Formula; Space group; Theory; Result
BeB2O4; Cc, no. 9; r²SCAN; "mass per unit volume 3.17 g/cm^3; energy above the lowest-energy combination of other phases 28 meV per atom; cohesive energy (E_coh) 6.61 eV per atom"
CaMg2Te3; P6_3/mmc, no. 194; r²SCAN+rVV10; "mass per unit volume 4.67 g/cm^3; energy above the lowest-energy combination of other phases 38 meV per atom; cohesive energy (E_coh) 3.50 eV per atom"
Mg2ZnO3; I4/mmm; r²SCAN; "mass per unit volume 4.75 g/cm^3; energy above the lowest-energy combination of other phases 32 meV per atom; cohesive energy (E_coh) 4.73 eV per atom"
Zr3InC2Sb; R3m, no. 160; r²SCAN; "mass per unit volume 7.12 g/cm^3; energy above the lowest-energy combination of other phases 72 meV per atom; cohesive energy (E_coh) 6.09 eV per atom; DOS at the Fermi level 0.32 per eV per atom"
Li7ScHf2N6; P-31m; r²SCAN; "mass per unit volume 5.95 g/cm^3; energy above the lowest-energy combination of other phases 54 meV per atom; cohesive energy (E_coh) 4.73 eV per atom"
Ca4IrIn; F-43m; r²SCAN; "mass per unit volume 4.45 g/cm^3; cohesive energy (E_coh) 3.36 eV per atom; DOS at the Fermi level 0.56 per eV per atom"
Na3SbTe3; P2_13, no. 198; r²SCAN+rVV10; "mass per unit volume 4.40 g/cm^3; energy above the lowest-energy combination of other phases 9 meV per atom; cohesive energy (E_coh) 2.73 eV per atom"
In3Nb2O4; P-3m1; r²SCAN+rVV10; "mass per unit volume 7.46 g/cm^3; energy above the lowest-energy combination of other phases 51 meV per atom; cohesive energy (E_coh) 5.50 eV per atom; DOS at the Fermi level 0.22 per eV per atom"